Computed values

Task: estimate the r²SCAN+D3(BJ)-ATM result for a neutral In monovacancy (site 3 of 6) in In6AlP6Sb [#160] (42-atom cell) (remark: doubtful: the moment doesn't fit the electron count, so bands are partly filled on this k-mesh).
Answer: net spin moment of the cell 0.554 μB and largest spin moment on one atom 0.054 μB

Q: What does N12 give for Bi substituting for Si in sillimanite (Al2SiO5) [Pnma] (1 in 4)?
A: The net spin moment of the cell is 1.001 μB and the largest spin moment on one atom is 0.360 μB.

Task: estimate the GGA-PBEsol result for a neutral Al vacancy (site 4 of 4) in GaAl4B3N8 [Cm] (32-atom cell) (remark: doubtful: the moment doesn't fit the electron count, so bands are partly filled on this k-mesh).
Answer: net spin moment of the cell 1.125 μB and largest spin moment on one atom 0.506 μB

Q: What does HISS give for Cl at the F position in SrMoF6 [#225] (1 in 24)?
A: The net spin moment of the cell is 8 μB and the largest spin moment on one atom is 1.307 μB.

Q: What does r²SCAN give for a neutral Ti monovacancy (site 1 of 3) in Ti3GeO8 [#3] (24-atom cell)?
A: The net spin moment of the cell is 4 μB and the largest spin moment on one atom is 0.730 μB.

Task: estimate the HLE17 result for Te at the I position (site 1 of 2) in NbBr2I2 [#71] (1 in 16).
Answer: net spin moment of the cell 0.990 μB and largest spin moment on one atom 0.544 μB

Q: What does MS1 give for In at the Al position in Mn2CoAl [#216] (1 in 8)?
A: The net spin moment of the cell is 64 μB and the largest spin moment on one atom is 3.584 μB.

Task: estimate the GGA-PBEsol result for Nb2Si25C27 [#160] (far pair) (remark: doubtful: the moment doesn't fit the electron count, so bands are partly filled on this k-mesh).
Answer: net spin moment of the cell 0.518 μB and largest spin moment on one atom 0.110 μB